{"compound": "Mn5Si", "space_group": "No. 12", "system": "(11-2) slab", "method": "r2SCAN", "r2SCAN-calculated oxygen adsorption energy ΔE_O [eV]": -1.51, "r2SCAN-calculated nitrogen adsorption energy ΔE_N [eV]": -1.08, "E_ads(N) − E_ads(O) (r2SCAN) [eV]": 0.426}